First-principles data

HSE06+D3 run on ScSn2SbS6 (P1) finished: bandgap calculated with spin–orbit coupling (SOC) = 1.43 eV, decomposition energy (negative if stable) = 4 meV atom⁻¹